PbSi3Ge4 (P3m1) by rMS-RPBEl => near-Fermi-level density of states (DOS, window half-width ≈ 0.2 eV) 0.134 states/eV per atom